| Compound | Symmetry | Method | Average volume per atom [Å^3/atom] |
|---|---|---|---|
| Al4Ru2Co4WTi | Pmm2 | r2SCAN | 13 |